Calculated properties

According to r²SCAN, the Y-Ir-Ag compound Y5IrAg4 [#123] has an Y 4d PDOS at EF (states/eV/Y atom) of 0.78, an Ir 5d PDOS at EF (states/eV/Ir atom) of 0.57 and an Ag 4d PDOS at EF (states/eV/Ag atom) of 0.065.